- Mn2AuN (R-3m): HISS computed energy gap 0.0 eV
- Mg2Al3GaS4Se4 (P1): TASK computed energy gap 4.2 eV
- VSn2Se6 (R-3), sheet, 1 layer: HSE12s (remark: not the ground state; doubtful) computed energy gap 0.0 eV
- Zr2V2CuAg3Ga8 (Fmm2): HSE06 computed energy gap 0.0 eV